DFT results

At the r2SCAN ΔSCF on r2SCAN+rVV10 geometries level, a surface Cu atom (bonded to 9 Cu, and to C of the adsorbate; 0.1 Å above the adsorbate-free surface's top heavy atom) beside intact adsorbed hexafluoroacetylacetone (enol) on bare Cu(111) (coverage 1.14 per nm²) (remark: its lab check passed, but had no case like this) shows a core-level Cu 2p3/2 binding energy (from the Fermi level, calibrated to one measured line) of 932.82 eV, a core-level Cu 2p3/2 binding-energy shift (relative to the substrate's own line) of 0.02 eV, an initial-state part of the Cu 2p3/2 shift (relative to the substrate's own line) of 0.22 eV and a final-state (screening) part of the Cu 2p3/2 shift (relative to the substrate's own line) of -0.20 eV.